Calculated properties

[rev-vdW-DF2] C10H6As4O4 in Fmmm, +2.4% biaxial strain in the (001) plane, other dimensions held: density of states N(E) averaged over approximately EF ± 0.4 eV = 0.057 states/eV per atom